First-principles data

triclinic cesium copper nickel arsenide (Cs4Cu3NiAs4) [P1, triclinic] by HSE06 hybrid DFT (remark: doubtful: it includes the strain energy of another functional's geometry) -> energy of mixing from CsCuAs and CsNiAs in the C2/m structure -12.95 meV/atom